| Crystal | Symmetry | Case | Functional | Result | measured |
|---|---|---|---|---|---|
| BeCdSeTe | Pmm2, #25 | uniaxial ε_[001] = +1.5%, ε⊥ = 0 | LDA | computed smallest direct gap 0.755 eV | - |
| moganite (SiO2) | - | +0.5% equibiaxial strain in (010) | r2SCAN | unit-cell edge length a 13.86 Å; unit-cell edge length b 4.870 Å; c-axis lattice parameter 8.755 Å; crystallographic density Dx 2.601 g/cm3; average nearest-neighbour interatomic distance 1.612 Å; shortest O nearest-neighbour distance 1.611 Å | unstrained SiO2 (hexagonal): density 2650 kg/m³, or 2.65 g/cm³ (298 K) |